Simulation summary

Within DFT-PBEsol, tetragonal MnCu<sub>4</sub>Al<sub>5</sub> in P4/mmm (biaxially strained by -2.25% in the (100) plane, cell otherwise fixed) is found to have a mean distance to the nearest neighbour of 2.493 Å, a shortest distance from Cu to its first shell of neighbours of 2.504 Å and a longest distance from Cu to its first shell of neighbours of 2.966 Å.
Within r2SCAN+D3(BJ), trigonal NbSn<sub>2</sub>S<sub>4</sub>Se<sub>2</sub> in P3m1 (constrained to the NbMo<sub>2</sub>S<sub>4</sub>Se<sub>2</sub> lattice) is found to have a mean distance to the nearest neighbour of 2.518 Å and a mean distance from the Sn site to its 6 nearest neighbours of 2.501 Å.
Within DFT-PBEsol, tetragonal Au<sub>2</sub>CoSn in P4/mmm (remark: doubtful) is found to have a mean distance to the nearest neighbour of 2.691 Å and a lattice constant c of 5.539 Å.
Within DFT-r2SCAN, tetragonal Zr<sub>6</sub>In<sub>2</sub>N in P4/mmm (constrained to the Ti<sub>6</sub>In<sub>2</sub>N lattice) is found to have a mean distance to the nearest neighbour of 2.478 Å and a mean distance from the Zr site to its first shell of neighbours of 2.763 Å.
orthorhombic Mg<sub>2</sub>Ni<sub>2</sub>Al in Immm (sheared by +2.25% between the [001] and [100] axes) was studied in DFT-r2SCAN, where its mean distance to the nearest neighbour equals 2.485 Å, its shortest distance from Al to its first shell of neighbours equals 2.347 Å and its longest distance from Al to its first shell of neighbours equals 2.347 Å.
Hf3RuC2N2 in R-3m (on the lattice of Hf3TaC2N2) was studied in DFT-r2SCAN, where its mean distance to the nearest neighbour equals 2.230 Å and its mean distance from the Ru site to its 6 nearest neighbours equals 2.196 Å.
Within DFT-PBEsol, monoclinic Co<sub>2</sub>Pd<sub>3</sub>Pt<sub>4</sub> in C2/m (constrained to the Co<sub>2</sub>Pd<sub>3</sub>Ni<sub>4</sub> lattice) is found to have a mean distance to the nearest neighbour of 2.491 Å and a mean distance from the Pt site to its 12 nearest neighbours of 2.573 Å.
Rb4Te3Se in Pm (on the lattice of Cs4Te3Se) was studied in DFT-r2SCAN, where its mean distance to the nearest neighbour equals 3.199 Å and its mean distance from the Rb site to its 11 nearest neighbours equals 3.986 Å.